First-principles data

Ga2GeO5 (Pnnm, no. 58), at 20 GPa; HSE06; calculated electronic band gap 5.1 eV
SmS2 (samarium disulfide) (Pbcm, no. 57); HSE06+D3(BJ); calculated electronic band gap 0.0 eV
ordered LaPdAl0.5In0.5Ga2 (Pmm2, no. 25); HSE06; calculated electronic band gap 0.0 eV
Ge4Ni3PtRh4 (P-43m, no. 215), at 9 GPa; HSE06; calculated electronic band gap 0.0 eV